Simulation summary

K3AlF6 [Fm-3m] by r2SCAN0 -> average volume per atom 15.4 Å3/atom
BaS2O3 [P-1, triclinic] by r2SCAN+rVV10 -> average volume per atom 18.6 Å3/atom